DFT results

With GGA-PBEsol, we obtain for Co2Pt6Ni (space group Fmmm) a calculated bandgap of 0.00 eV. With r²SCAN, we obtain for Ca2SnSiP4 (space group I-4) a calculated bandgap of 1.68 eV. Calculations on PdNi7Si8 (space group Cm, #8) with r²SCAN yield a calculated bandgap of 0.00 eV. With OFR2, we obtain for RhCoAl (space group Fmmm, #69) a calculated bandgap of 0.00 eV. With PBEsol+SOC, we obtain for UPd2Ge2 (space group I4/mmm, #139) (remark: not the ground state) a calculated bandgap of 0.00 eV. With HSE06, we obtain for Al2PSb (space group I-42d, #122) (-1.6% strain applied along the [100] axis) a calculated bandgap of 1.79 eV. Calculations on MgZrRhIn (space group F-43m, #216) with HSE06 yield a calculated bandgap of 0.75 eV. Calculations on MgCrF5 (space group C2/c, #15) with HSE06 yield a calculated bandgap of 4.78 eV. Calculations on SNF3 (space group Pnma, #62) (under 4 GPa) with DD-PBE0 yield a calculated bandgap of 9.09 eV. With HSE06, we obtain for NpSe2 (space group P4/nmm, #129) a calculated bandgap of 0.00 eV. With HSEsol, we obtain for RhCuAl2 (space group P4/mmm, #123) a calculated bandgap of 0.00 eV. With r2SCAN+rVV10, we obtain for Nb2Se (space group P4/nmm, #129) (under biaxial strain of -2% in the (001) plane) a calculated bandgap of 0.00 eV.